Crystal & Case & Method & Remark & Isotropic ¹⁷⁷Hf hyperfine coupling a [MHz] & Axial ¹⁷⁷Hf hyperfine coupling b (A∥ = a + 2b) [MHz] \\
\hline
ferroelectric orthorhombic hafnia & Hf-site vacancy, charge -3, spin 1/2, about C1 symmetry, nucleus: Hf with 7 O at 2.03 to 2.26 Å, 3.2 Å from the atom with the most spin & DD-PBE0 on HSE06 geometries & this charge is never the stable one; the electron may be partly the host's own; the isotropic part lacks core polarization & -2.97 & -0.13 \\